DFT results

| Compound | Space group | Case | Method | Remark | Result |
|---|---|---|---|---|---|
| Zn2GeF6 | P-31m | electron carriers | HSE06 with spin–orbit coupling | - | thermopower at 600 K for a doping level of 1e+18 cm⁻³ -528 μV/K; thermopower at 600 K for a doping level of 1e+19 cm⁻³ -331 μV/K; thermopower at 600 K for a doping level of 1e+20 cm⁻³ -151 μV/K; thermopower at 600 K for a doping level of 1e+21 cm⁻³ -49 μV/K |
| Si(CN2)2 | Pn-3m | - | r²SCAN | has imaginary modes; without LO-TO splitting | maximum zone-center phonon frequency (no LO-TO splitting) 2460 cm⁻¹ |
| CrSnF4 | C2/c | - | r2SCAN+U | - | root-mean-square displacement of fluorine atoms along a at 298 K 0.144 Å; rms displacement of F along the b axis at 298 K 0.135 Å; rms vibrational amplitude of fluorine in the c direction at 298 K 0.131 Å |
| Sr3La4O9 | R3 | - | r²SCAN | without LO-TO splitting | maximum zone-center phonon frequency (no LO-TO splitting) 598 cm⁻¹ |
| Pb6Se5 | C2/m | electron carriers | r2SCAN with spin–orbit coupling | The undoped crystal's own electrons and holes change the coefficient by 10 μV/K or more up to 10²¹ per cm³ at 300 K, up to 10²¹ at 600 K and up to 10²¹ at 900 K, and the second set's often at heavier doping and lower temperature too. Those values hang on the overlap, and on giving electrons and holes the same relaxation time. r2SCAN can close a real gap. HSE06 gives these bands no gap | thermopower at room temperature for a doping level of 1e+18 cm⁻³ -15 μV/K; thermopower at room temperature for a doping level of 1e+19 cm⁻³ -16 μV/K; thermopower at room temperature for a doping level of 1e+20 cm⁻³ -23 μV/K; thermopower at room temperature for a doping level of 1e+21 cm⁻³ -31 μV/K |
| AgAlGeO4 | I-4 | - | r²SCAN | - | refractive index for light polarized perpendicular to the c axis 1.745; n (E ∥ c) 1.744 |
| Mn5CrO8 | C2/m | - | r2SCAN+U | without LO-TO splitting | maximum zone-center phonon frequency (no LO-TO splitting) 642 cm⁻¹ |
| Ga8As7N | F-43m | at 600 K | r²SCAN | metallic, and in good metals electrons carry most of the heat; the lattice part leaves out scattering by electrons, so may be too high | lattice contribution to the thermal conductivity 8.2 W/(m K); lattice contribution to thermal conductivity in the isotopically pure limit 8.3 W/(m K); lattice thermal conductivity at a grain size of 100 nm 4.9 W/(m K); lattice contribution to the thermal diffusivity 4.3 mm²/s; constant-volume heat capacity 1.92 MJ/(m³ K); heat-capacity-weighted mean anharmonic linewidth relative to frequency (%) 2.1 |